First-principles data

At the MACE-MPA-0 (machine-learned potential) level, TlPtBiO6 (space group P312) (remark: without LO-TO splitting) shows a highest zone-center phonon of 518 cm⁻¹.

At the MACE-MPA-0 (machine-learned potential) level, Hf7Te (space group Fm-3m) (remark: without LO-TO splitting) shows a highest zone-center phonon of 69 cm⁻¹.